DFT results

We ran r²SCAN on an O atom (bonded to 1 In and 2 Ga; 2.75 Å from the defect) at interstitial H (charge -1; as H on metal; nearest metals Ga at 1.5 Å, Ga at 2.6 Å, Ga at 2.9 Å, In at 2.9 Å and Ga at 3.0 Å) in amorphous In-Ga oxide (In:Ga = 1:1) (remark: such values missed their lab check; a learned potential made the glass; usually not the lowest form at this charge; includes a lasting rearrangement of the glass) and found that its C_Q(¹⁷O) is 6.09 MHz and its asymmetry parameter η of the electric field gradient tensor is 0.29.

We ran LAK on r2SCAN geometries on heavily silicon-doped GaAlAs<sub>2</sub> (P-4m2) with 12.5% aluminum-site substitution (1.4×10²¹ cm⁻³) (ordered alloy supercell, periodic charge-neutral doping, pristine r2SCAN lattice constants, SOC not included) (remark: not checked against measurements) and found that its number of free electrons per dopant atom is 1.

When the etch reaction MnCl2(s) + 2 H2O(g) → Mn(OH)2(g) + 2 HCl(g) of MnCl<sub>2</sub> (bulk) [R-3m] is calculated with RPBE//r2SCAN+rVV10 (remark: only r2SCAN+rVV10 has a lab check's verdict), the ΔE<sub>rxn</sub> per atom removed (overall reaction) is 2.56 eV.

When a free-standing 3.1 nm thick (110) film of ScAl [Pm-3m] (13 atomic layers, 300 K, current along [001]) is calculated with PBEsol on rescaled r2SCAN geometries (remark: not checked against measurements), the ballistic conductance divided by width (G<sub>b</sub>/W) is 15.4 G₀/nm, the ballistic conductance per unit cross-sectional area is 0.388 ×10¹⁵ S/m², the ballistic G/A as a fraction of the bulk value is 1.04 and the conductivity ratio σ/σ<sub>bulk</sub> assuming equal, constant relaxation times is 0.942.

When a surface Hf atom (bonded to 6 O, and to Cl of the adsorbate; 1.9 Å below the adsorbate-free surface's top heavy atom; one of 2 alike) beside intact adsorbed PCl3 on hydroxylated monoclinic HfO2(-111), with 2.3 terminal OH and 2.3 bridging OH per nm² (coverage 0.76 per nm²) is calculated with r2SCAN ΔSCF on r2SCAN+rVV10 geometries (remark: its lab check passed, but had no case like this; at best metastable, as a reacted form is lower; less sure for a transition metal in a compound), the Hf 4f7/2 core-level shift with respect to the substrate line is 0.15 eV, the initial-state contribution to the substrate-referenced hafnium 4f7/2 binding-energy shift is 0.14 eV and the Hf 4f7/2 XPS shift due to final-state effects, measured from the substrate's own peak is 0.01 eV.

When Ni at the Σ = 9 (221)[1-10] symmetric tilt grain boundary in fcc Rh (substitutional (Rh replaced), solute loading 1.15 atoms per nm²) is calculated with LDA + Landauer transport (remark: the same calculation in r2SCAN missed its lab check on pure metals' clean boundaries; what a magnetic solute adds depends strongly on the functional; the functionals differ on the solute's moment; may not be converged; its magnetic state is unsure), the excess specific resistance relative to the clean boundary is 0.020 fΩ m², the ASR (area-specific resistance) is 0.427 fΩ m², the mean electron reflectance is 49.0 % and the areal Landauer conductance is 1.147 ×10¹⁵ S/m².

When an In atom (bonded to 6 O; 2.63 Å from the defect) at interstitial H (charge +1; as a hydroxyl; nearest metals In at 2.5 Å, In at 2.6 Å, In at 2.7 Å, In at 2.8 Å and In at 3.2 Å) in amorphous ternary oxide containing indium and zinc in a mole ratio of 5 to 1 is calculated with HSE06 on r2SCAN geometries (remark: such values missed their lab check, which had only other elements; a learned potential made the glass; the sign means little, as η is near 1), the QCC C_Q for In-115 is -175 MHz.

When a (001) slab of Hf<sub>0.5</sub>Zr<sub>0.5</sub>O<sub>2</sub> in the monoclinic P21/c phase between shorted Rh(110) capacitor plates (8 cation planes thick, ordered alloy, clamped to the polar phase's lattice, twofold axis a along the polar phase's long axis, fcc Rh strained to fit the film, abrupt single-domain model) is calculated with PBEsol on r2SCAN+rVV10 geometries (remark: not checked against measurements), the magnitude of the normal component of the electric field within the film is 0.2 MV/cm.

When an ordered monolayer of the amine C10H6F17N (R-NH2 → RNH2*, R = 1H,1H,2H,2H-perfluorodecyl) on bare Co(0001) (3.17 molecules per nm², 1 per cell) is calculated with optB88-vdW on rev-vdW-DF2 geometries (remark: not checked against measurements; noisy by about 0.05 eV), the work function Φ of the uncoated substrate is 5.24 eV.

We ran LAK on r2SCAN geometries on an O atom (bonded to 3 Ga; 3.71 Å from the defect) at interstitial H (charge +1; as a hydroxyl; nearest metals Ga at 2.3 Å, Ga at 2.6 Å, Ga at 2.8 Å, Ga at 2.8 Å and Ga at 2.8 Å) in amorphous ternary oxide containing indium and gallium in a mole ratio of 1 to 5 (remark: such values missed their lab check; a learned potential made the glass) and found that its C_Q(¹⁷O) is 4.56 MHz.

We ran PBEsol on the band of the Si-B stretch of BH2 bonded to two Si (mixed with the wag of BH2 bonded to two Si; the higher in wavenumber of 2 such; one mode per cell) at the reacting site after the step BH3(g) + H* → BH2* + H2(g) (at a surface Si atom) on H-covered Si(001)-2×1 (2.4 nm² cell) (remark: other bonds also changed, which the equation doesn't show; the product may have lower forms) and found that its mean length of the bonds involved in the stretch is 1.926 Å.

When Na solute at the Cu(111)∥bcc-Ta(110) CSL interface (1 solute per 0.78 nm², 14:10 surface unit cell match, twist angle 10.2°, Ta strain 3.1% and -2.7%) is calculated with PBEsol (remark: the same calculation in r2SCAN missed its lab check; an idealized interface, with no sites tried inside the Ta; the conductor would break within itself first), the Rice-Wang embrittlement energy per solute atom, signed negative for embrittlers and positive for cohesion enhancers, solute ending up on the Cu fracture surface is -2.46 eV.

We ran RPBE//rev-vdW-DF2 on *Co(CO)<sub>3</sub>(NO) decomposition to *Co(CO)<sub>3</sub> + *NO over the Si-terminated (111) facet of CoSi<sub>2</sub> already covered by 5.4 N adatoms per nm² (A = 1.12 nm²) (remark: the layer has a lower arrangement that the search missed; the barrier may be too high, as the path starts above the reactants' lowest state; the saddle has no imaginary mode on a rigid slab; the surface itself rearranges; the layer rearranges into a higher form than its reference, and a lower one may exist; may include a further rebuilding of the surface; the layer is metastable) and found that its E<sub>TS</sub> relative to the gas-phase reactant is 0.86 eV.

We ran r2SCAN+rVV10 on the reaction Si-O + HCl → Si-Cl + H-O of one molecule with one Si-O bond in regular-density glassy SiO<sub>2</sub> (structure created by bond switching) (at the saddle point for breaking one 1.62 Å bond between the attacked Si (bonded to 4 O) and the leaving O (bonded to 2 Si, bond angle 122°), selected for its low transition state) (remark: the glass is a bond-switching model; the attacked bond doesn't fully break) and found that its imaginary wavenumber ν̃‡ with the spectator glass atoms fixed is 360 cm⁻¹, its distance between the attacked Si and the leaving O is 1.73 Å, its distance between the attacked Si and the Cl of the molecule is 2.58 Å, its distance between the Cl of the molecule and the transferred H is 1.63 Å and its separation between the departing oxygen and the hydrogen being transferred is 1.14 Å.

We ran r2SCAN+rVV10 with HSE06 band edges + a hydrogenic model with r2SCAN's band mass on substitutional hafnium on the bismuth site (Hf<sub>Bi</sub>) in tellurobismuthite (bismuth telluride) (remark: spin-orbit coupling matters here, and is left out; less sure for a partly filled d or f shell; this method missed its lab check) and found that its ε(+/0) − E<sub>v</sub> is 0.84 eV and its E<sub>c</sub> − ε(+/0) is 0.00 eV.

We ran HSE06 on r2SCAN geometries on a Zn atom (bonded to 4 O; 3.94 Å from the defect) at an O vacancy holding one H (charge -1; as H on metal; the missing O was bonded to 2 In and 2 Zn; nearest metals Zn at 1.7 Å, In at 1.8 Å, Zn at 2.0 Å, In at 2.4 Å and In at 3.5 Å) in amorphous In-Ga-Zn oxide (In:Ga:Zn = 2:1:3) (remark: such values missed their lab check; a learned potential made the glass; it may ionize in a larger cell; metals trap two of the electrons, and in HSE06 such forms are almost never as stable as charge +1) and found that its ⁶⁷Zn NQCC (C_Q) is -20.5 MHz.

When substitutional platinum on the aluminum site (Pt<sub>Al</sub>) in alpha-alumina [R-3c] (charge -2, spin 1/2, about C1 symmetry, nucleus: O with 3 Al at 1.79 to 1.88 Å and 1 Pt at 2.12 Å, 2.12 Å from the atom with the most spin) is calculated with PBEsol on HSE06 geometries (remark: this charge is never the stable one), the ¹⁷O isotropic hyperfine coupling constant is -48.9 MHz, the ¹⁷O dipolar hyperfine coupling T (A∥ = a<sub>iso</sub> + 2T) is -16.5 MHz, the quadrupolar coupling constant χ of oxygen-17 is 1.74 MHz and the net spin within the atom's Voronoi cell is 0.098 electrons.

When AlH2(iPr-amd) adsorbed on Al-terminated NiAl(100) (iPr-amd: N,N'-diisopropylacetamidinate) is calculated with r2SCAN+rVV10//rev-vdW-DF2 (remark: the same calculation in rev-vdW-DF2 missed its lab check on binding energies; some starts fell apart, so it may be short-lived), the adsorption Gibbs free energy ΔG<sub>ads</sub>(T, p) at T = 200 °C and p = 10 Pa, harmonic approximation is -1.74 eV, the adsorption Gibbs free energy ΔG<sub>ads</sub>(T, p) at T = 300 °C and p = 10 Pa, harmonic approximation is -1.39 eV and the adsorption Gibbs free energy ΔG<sub>ads</sub>(T, p) at T = 400 °C and p = 10 Pa, harmonic approximation is -1.05 eV.

When interstitial Mn in wurtzite CdSe [P63mc] is calculated with DD-RSH-CAM (remark: this charge state isn't settled), the distance between Mn and its nearest neighbor Se in the +2 charge state is 2.75 Å.

We ran harmonic transition-state theory on optB88-vdW//rev-vdW-DF2 on the reaction MoH2(EtCp)2* → MoH2(cyclo[C(CHCH3)CHCHCHCH])(EtCp)* + H* on Mo(110) precovered with 9.1 NH per nm² (A = 1.75 nm²) (remark: the same calculation in rev-vdW-DF2 missed its lab check on clean surfaces' barriers; the layer rearranges into a higher form than its reference, and a lower one may exist; an adsorbate's ring lies on the surface, and has nearly left its metal; the layer has a lower arrangement that the search missed; may be too fast, as any rise to the separated fragments isn't counted) and found that its lg(k<sub>fwd</sub>/s⁻¹) at 200 °C is 7.1, its lg(k<sub>fwd</sub>/s⁻¹) at 300 °C is 8.0 and its lg(k<sub>fwd</sub>/s⁻¹) at 400 °C is 8.7.

When Re3/Ta(110) (most favorable adsorption geometry found, cluster unreacted with the surface) is calculated with PBEsol (remark: the same calculation in r2SCAN+rVV10 missed its lab check), the binding energy per atom relative to isolated adatoms (positive = bound) is 0.14 eV, the detachment energy of one atom to an isolated adatom is 0.44 eV, the E/atom above the bulk metal is 1.03 eV and the average binding energy per atom of the supported cluster, free-atom reference (positive = bound) is 7.76 eV.

When an Al-terminated D023-ZrAl<sub>3</sub>(110) slab with adsorbed atomic I (A = 1.47 nm²) is calculated with RPBE//rev-vdW-DF2 (remark: not checked against measurements), the mean reaction energy per adsorbate for forming the adlayer from I2(g), at 0.7 nm⁻² is -1.69 eV, the mean reaction energy per adsorbate for forming the adlayer from I2(g), at 2.0 nm⁻² is -1.70 eV, the mean reaction energy per adsorbate for forming the adlayer from I2(g), at 2.7 nm⁻² is -1.55 eV, the mean reaction energy per adsorbate for forming the adlayer from I2(g), at 4.1 nm⁻² is -1.46 eV, the mean reaction energy per adsorbate for forming the adlayer from I2(g), at 4.8 nm⁻² is -1.37 eV and the mean reaction energy per adsorbate for forming the adlayer from I2(g), at 5.4 nm⁻² is -1.26 eV.

We ran BEEF-vdW on rescaled rev-vdW-DF2 geometries on a chemisorbed atomic O layer on the Ru(0001) surface (10.5 O/nm²) (remark: the same calculation in rev-vdW-DF2 missed its lab check on pure metals) and found that its mean adsorption energy per O atom, O taken from gaseous H<sub>2</sub>O minus H<sub>2</sub>, negative if exothermic is 0.01 eV.

When the tellurium-vacancy pair (Te<sub>As</sub>–V<sub>Al</sub>) in zinc-blende aluminum arsenide [F-43m] (lowest formation energy configuration for each q) is calculated with HSE06 (remark: not checked against measurements), the formation energy change ΔE<sub>form</sub> at the VBM for defect charge -1 and a -1.5% hydrostatic change in cell volume is -15 meV, the formation energy change ΔE<sub>form</sub> at the VBM for defect charge -1 and a +1.5% hydrostatic change in cell volume is -2 meV, the strain-induced change in formation energy of the defect in charge state -1 with the Fermi level at the valence band maximum, most favourable orientation, (001) biaxial strain of +2% is -174 meV, the strain-induced shift in formation energy for the lowest-energy defect orientation, uniaxial stress along [110], -1% strain, q = -1, E<sub>F</sub> = E<sub>VBM</sub> is -87 meV and the strain-induced shift in formation energy for the lowest-energy defect orientation, uniaxial stress along [110], +1% strain, q = -1, E<sub>F</sub> = E<sub>VBM</sub> is -57 meV.

When NH<sub>2</sub>(ads) on Ir(211) precovered with cyclopentadienyl (Cp) groups at 1.6 per nm² (A = 1.82 nm²) is calculated with r2SCAN+rVV10//rev-vdW-DF2 (remark: the same calculation in rev-vdW-DF2 missed its lab check on clean surfaces; the clean surface's cell may differ in width), the change in adsorption energy relative to the clean surface (positive = weaker binding) is 0.20 eV.

We ran B3LYP-D4/C-PCM on the SiH(SiH<sub>3</sub>)<sub>2</sub>-SiH<sub>3</sub> + HO<sub>2</sub>⁻ reaction in water (Si–Si bond oxidation, silicon cluster model) (2 extra explicit H2O, [etchant] = 1 M, multistep oxidation pathway) (remark: this method missed its lab check) and found that its Gibbs energy change at 25 °C on going from the structure at the foot of the ωB97M-V barrier to the one at its top is 60.6 kJ mol⁻¹.

When an O atom (bonded to 3 Ga; 3.20 Å from the defect) at interstitial H (charge +1; as a hydroxyl; nearest metals Zn at 2.3 Å, Zn at 2.6 Å, In at 2.7 Å, Ga at 2.7 Å and Zn at 2.7 Å) in a-InGaZnO<sub>4</sub> cooled at a rate of 270 × 10¹² K/s is calculated with HSE06 on r2SCAN geometries (remark: such values missed their lab check; a learned potential made the glass), the C_Q(¹⁷O) is 4.19 MHz.

We ran DD-RSH-CAM on substitutional iridium on the antimony site (Ir<sub>Sb</sub>) in stibnite (antimony trisulfide) (4c site, 5-fold coordinated by sulfur, average site–S distance 2.70 Å) (remark: this charge state isn't settled) and found that its distance between Ir and its nearest neighbor S in the -4 charge state is 2.33 Å and its magnitude of the Ir displacement from its lattice site for defect charge -4 is 0.42 Å.

When substitutional iridium on the nitrogen site (Ir<sub>N</sub>) in hexagonal titanium aluminum nitride (Ti<sub>2</sub>AlN) [P6<sub>3</sub>/mmc] is calculated with r²SCAN, the Bader charge on Ir is -3.00 e, the μ(Ir) is 0 Bohr magnetons, the relaxation volume is 24.9 Å3, the closest Ir-Ti contact is 2.24 Å and the closest Ir-Al contact is 2.69 Å.

When gaseous Ni(EtCp)(HCOO) is calculated with PW6B95-D3(BJ)//ωB97X-D3(BJ) (remark: the singlet is spin-contaminated, so the true gap may be twice this), the spin-state splitting (singlet minus triplet) is 23.8 kJ mol⁻¹.

We ran rev-vdW-DF2 on a cluster of 4 Mg atoms on a 1L h-BN sheet (most favorable adsorption geometry found, cluster unreacted with the surface) (remark: the same calculation in r2SCAN+rVV10 missed its lab check; a larger cell may hold a lower, longer shape) and found that its binding energy per atom relative to isolated adatoms (positive = bound) is 0.22 eV, its detachment energy of one atom to an isolated adatom is 0.55 eV, its E/atom above the bulk metal is 1.01 eV, its average binding energy per atom of the supported cluster, free-atom reference (positive = bound) is 0.37 eV and its splitting energy into 2-atom + 2-atom adsorbed clusters is 0.75 eV.

When the reaction Hf(tfac)4* → Hf vacancy + Hf(tfac)4(g) (tfac = trifluoroacetylacetonate) at a top Hf atom (originally bonded to 6 F; already out on the surface, 6.3 Å from its lattice site) on fluorinated (-111) facet of m-HfO<sub>2</sub> carrying 18.3 F per square nanometre (1.31 nm² supercell with the surface rebuilt) is calculated with HSE06-D3(BJ)//r2SCAN+rVV10 (remark: not checked against measurements; crowded by its periodic images; includes a rearrangement of the surface; the surface has many rebuilt forms, and lower ones may exist; the surface is metastable, as it has a lower form), the desorption energy (E<sub>des</sub>) of the etch product is 3.36 eV.